[r²SCAN on r²SCAN+rVV10 geometries] m-HfO2 (101) slab in vacuum (P21/c, 8 cation layers), H2O adsorbed on both faces, 2 per 41 Å² on each (remark: not checked against measurements; sensitive to the arrangement of H): absolute difference in E_vac between the top and bottom surfaces = 0.01 eV
[r²SCAN on r²SCAN+rVV10 geometries] t-Hf0.5Zr0.5O2 (112) slab in vacuum (P42/nmc, 8 cation layers), 3.6 x 3.6 x 5.2 Å reference cell for hkl, interleaved Hf and Zr planes, top and bottom surfaces each with 3 HCl adsorbed per 37 Å² cell (remark: not checked against measurements; it may have no barrier to the lower form; sensitive to the arrangement of H; only metastable): absolute difference in E_vac between the top and bottom surfaces = 0.02 eV
[LDA on r²SCAN+rVV10 geometries] free-standing (100)-cut membrane of rutile-structured TiO2 (P42/mnm) comprising 6 cationic layers, 3 adsorbed HCl per face in a 2×2 cell (54 Å²) (remark: not checked against measurements; sensitive to the arrangement of H): absolute difference in E_vac between the top and bottom surfaces = 0.06 eV
[PBEsol on r²SCAN+rVV10 geometries] t-ZrO2 (101) slab in vacuum (P42/nmc, 5 cation layers), reference cell for hkl: 3.6 × 3.6 × 5.2 Å, adsorbate loading per face: 1 NH3 per 45 Å² (remark: not checked against measurements; sensitive to the arrangement of H): absolute difference in E_vac between the top and bottom surfaces = 0.01 eV
[LDA on r²SCAN+rVV10 geometries] unsupported (110) thin film of fluorite-structured CeO2 (Fm-3m) with 8 cation layers, H2O adsorbed on both faces, 6 per 42 Å² on each (remark: not checked against measurements; some molecules are loosely bound and turn easily; sensitive to the arrangement of H): absolute difference in E_vac between the top and bottom surfaces = 0.00 eV
[PBEsol on r²SCAN+rVV10 geometries] a free-standing (11-20) film of 10 cation layers cut from wurtzite (P63mc) ZnO, with 1 × (O replaced by NH) on each face per 29 Å² cell (remark: not checked against measurements; sensitive to the arrangement of H): absolute difference in E_vac between the top and bottom surfaces = 0.01 eV
[PBEsol on r²SCAN+rVV10 geometries] a free-standing (010) film of 10 cation layers cut from β (C2/m) Ga2O3, indexed on a 12.2 × 3.0 × 5.8 Å cell, with 7 H2O taken up on each face per 69 Å² cell (remark: not checked against measurements; some molecules are loosely bound and turn easily; sensitive to the arrangement of H): absolute difference in E_vac between the top and bottom surfaces = 0.00 eV